Simulation summary

## intermediate in the aqueous cleavage of the Si-O bond of Si(OH)3-OH by F⁻, 1 further explicit water, etchant at 1 mol/L, associative path; at this point: adduct
ωB97M-V/SMD//B3LYP-D4 results
Si-O Wiberg bond order (bond to the leaving group): 0.55
intrinsic atomic orbital charge on the central Si: 1.90 e
intrinsic atomic orbital charge on the leaving O: -0.92 e
Si-F Wiberg bond order (new bond): 0.45

## first intermediate in the aqueous cleavage of the Si-O bond of Si(NH2)2(OH)-OSiH3 (a cluster model of silicon oxynitride) by water (helped by NH3), 3 further explicit waters, etchant at 1 mol/L, associative path; at this point: adduct
ωB97M-V/SMD//B3LYP-D4 results
Si-O Wiberg bond order (bond to the leaving group): 0.56
intrinsic atomic orbital charge on the central Si: 1.78 e
intrinsic atomic orbital charge on the leaving O: -1.04 e

## the third intermediate in the aqueous cleavage of the Si-O bond of Si(OH)3-OC2H5 (a cluster model of deposited SiO2) by water, 3 further explicit waters, in pure water, associative path; at this point: adduct
ωB97M-V/SMD//B3LYP-D4 results
Si-O Wiberg bond order (bond to the leaving group): 0.32
intrinsic atomic orbital charge on the central Si: 1.88 e
intrinsic atomic orbital charge on the leaving O: -0.57 e

## second transition structure along the aqueous reaction pathway for water-induced Si–O scission in SiO₂ modeled as a Si(OH)F₂-OSiH₃ cluster, 6 further explicit waters, in pure water, associative path; at this point: H transfer
ωB97M-V/SMD//B3LYP-D4 results
Si-O Wiberg bond order (bond to the leaving group): 0.69
intrinsic atomic orbital charge on the central Si: 1.96 e
intrinsic atomic orbital charge on the leaving O: -1.02 e

## the first transition state in the aqueous cleavage of the Si-O bond of SiF-O at a corner of the prism Si6O9, on the edge between its two triangles, whose other corners bear H (a cluster model of SiO2) by HF2⁻, 3 further explicit waters, etchant at 1 mol/L, associative path; at this point: Si-F forms
ωB97M-V/SMD//B3LYP-D4 results
Si-O Wiberg bond order (bond to the leaving group): 0.71
intrinsic atomic orbital charge on the central Si: 1.97 e
intrinsic atomic orbital charge on the leaving O: -1.00 e
Si-F Wiberg bond order (forming bond): 0.18

## third intermediate in the aqueous cleavage of the Si-O bond of SiF3-OHf(OH)3 (a cluster model of a silicate of Hf) by F⁻, 3 further explicit waters, etchant at 1 mol/L, associative path; at this point: adduct
ωB97M-V/SMD//B3LYP-D4 results
Si-O Wiberg bond order (bond to the leaving group): 0.45
intrinsic atomic orbital charge on the central Si: 1.97 e
intrinsic atomic orbital charge on the leaving O: -0.83 e

## first transition state in the aqueous cleavage of the Si-O bond of Si(C2H5)(CH3)2-OSiH3 (a cluster model of a silylated oxide or low-k film) by HF2⁻, 3 further explicit waters, etchant at 1 mol/L, associative path; at this point: Si-F forms
ωB97M-V/SMD//B3LYP-D4 results
Si-O Wiberg bond order (bond to the leaving group): 0.51
intrinsic atomic orbital charge on the central Si: 1.52 e
intrinsic atomic orbital charge on the leaving O: -0.97 e
Si-F Wiberg bond order (forming bond): 0.20

## first activated complex in the rupture of the Si-O bond of the SiO₂ model cluster Si(OH)₂F-OSi(OH)₃ by the F⁻ anion in aqueous medium, 4 further explicit waters, etchant at 1 mol/L, associative path; at this point: Si-F forms
ωB97M-V/SMD//B3LYP-D4 results
Si-O Wiberg bond order (bond to the leaving group): 0.71
intrinsic atomic orbital charge on the central Si: 1.98 e
intrinsic atomic orbital charge on the leaving O: -1.02 e
Si-F Wiberg bond order (forming bond): 0.18

## the third intermediate in the aqueous cleavage of the Si-O bond of Si(OSiH3)2(O⁻)-OSiH3 (a cluster model of SiO2 in an alkali) by acid hydrolysis with H3O⁺, 3 further explicit waters, etchant at 1 mol/L, associative path; at this point: adduct
ωB97M-V/SMD//B3LYP-D4 results
Si-O Wiberg bond order (bond to the leaving group): 0.32
intrinsic atomic orbital charge on the central Si: 1.88 e
intrinsic atomic orbital charge on the leaving O: -0.85 e

## transition state 1 of the Si(OSiH₃)(OH)F-OSiH₃ + H₂F₃⁻ reaction in water (Si–O scission, cluster model of SiO₂), 3 further explicit waters, etchant at 1 mol/L, associative path; at this point: Si-F forms
ωB97M-V/SMD//B3LYP-D4 results
Si-O Wiberg bond order (bond to the leaving group): 0.74
intrinsic atomic orbital charge on the central Si: 1.96 e
intrinsic atomic orbital charge on the leaving O: -1.01 e
Si-F Wiberg bond order (forming bond): 0.19

## third transition state for hydrolysis of the Si-O bond of SiF₃-OSi(OH)F₂, a cluster model of SiO₂, by water assisted by H₃PO₄ in aqueous solution, 3 further explicit waters, etchant at 1 mol/L, associative path; at this point: H transfer
ωB97M-V/SMD//B3LYP-D4 results
Si-O Wiberg bond order (bond to the leaving group): 0.38
intrinsic atomic orbital charge on the central Si: 2.03 e
intrinsic atomic orbital charge on the leaving O: -0.91 e

## second transition state in the aqueous cleavage of the Si-O bond of SiF-O at a corner of the prism Si6O9, on the edge between its two triangles, whose other corners bear H (a cluster model of SiO2) by water (helped by H3PO4), 3 further explicit waters, etchant at 1 mol/L, associative path; at this point: H transfer
ωB97M-V/SMD//B3LYP-D4 results
Si-O Wiberg bond order (bond to the leaving group): 0.63
intrinsic atomic orbital charge on the central Si: 1.92 e
intrinsic atomic orbital charge on the leaving O: -1.00 e

## second intermediate in the aqueous cleavage of the Si-O bond of Si(OH)3-OCH3 (a cluster model of deposited SiO2) by H3PO4, 3 further explicit waters, etchant at 1 mol/L, associative path; at this point: adduct
ωB97M-V/SMD//B3LYP-D4 results
Si-O Wiberg bond order (bond to the leaving group): 0.36
intrinsic atomic orbital charge on the central Si: 1.89 e
intrinsic atomic orbital charge on the leaving O: -0.57 e